Calculated properties

Compound; Symmetry; Functional; Compression modulus [GPa]
Ti2MoIr; Fm-3m; GGA-PBEsol; 227
ScLu₃C₂F₄; #8; HSE06+D3(BJ); 65
Co₂MoW; #65; MACE-MPA-0 (machine-learned potential); 279
NiAgSn; I4/mmm; GGA-PBEsol; 107
PdCoAs; #216; GGA-PBEsol; 177
RhIr₃Cr₄; #139; GGA-PBEsol; 325
Zn₂CdMgTeSe₃; #8; PET-OMAD-S (machine-learned potential); 51
Al₂S₂Te; #109; GGA-PBEsol; 28
Ga3BP4; Amm2; GFN1-xTB (tight binding); 83
Ca₂LiAsO; #123; MACE-MPA-0 (machine-learned potential); 61
GaMg₂AgO₄; #121; GGA-PBEsol; 119
CuNa₂RbO₂; #58; MACE-MPA-0 (machine-learned potential); 35